When a 2D sheet of BiSb₃Se₃Te₃ (in-plane uniaxial ε = +1%, ⊥ shortest lattice translation) is calculated with LDA (remark: doubtful), the electron affinity is 5.0 eV. We ran HSE06@PBE on a 2D sheet of Tl₄O₃ and found that its electron affinity is 3.5 eV. We ran LDA on a 2D sheet of tin monosulfide and found that its electron affinity is 3.8 eV. When a 2D sheet of Ga₆Te₃Se₂S (biaxial strain ε_∥ = +3%) is calculated with PBE (remark: doubtful), the electron affinity is 4.4 eV. When a 2D sheet of TiSSe (at the lattice parameters of MoSSe) is calculated with r²SCAN, the electron affinity is 5.6 eV. When a 2D sheet of NbS₂Cl₂ is calculated with LDA, the electron affinity is 4.3 eV. We ran HSE06 on a sheet of MnBr2 (on the lattice of MnCl2) and found that its electron affinity is 3.2 eV. We ran PBE on a 2D sheet of GeBiSbTe₄ (biaxial strain ε_∥ = -1%) (remark: doubtful) and found that its electron affinity is 4.2 eV. We ran PBEsol on a 2D sheet of BiAsSe₂Te (remark: doubtful) and found that its electron affinity is 4.6 eV. We ran HSE03 on a sheet of GeSnCl4 and found that its electron affinity is 4.3 eV. When a 2D sheet of Zr₃Cl₄F₂ (in-plane uniaxial ε = +1.5%, ⊥ shortest lattice translation) is calculated with HSE06@PBE, the electron affinity is 2.5 eV. When a sheet of MoTe2 (+2% biaxial strain in its plane) is calculated with LAK, the electron affinity is 4.1 eV. When a 2D sheet of Cu₂WS₂Se₂ (biaxial strain ε_∥ = +1.6%) is calculated with PBE (remark: doubtful), the electron affinity is 4.2 eV. We ran PBE on a 2D sheet of WSeTe (biaxial strain ε_∥ = +3%) (remark: doubtful) and found that its electron affinity is 3.6 eV. When a sheet of GeTe is calculated with PBEsol, the electron affinity is 3.5 eV. When a 2D sheet of boron phosphide is calculated with PBE, the electron affinity is 4.2 eV.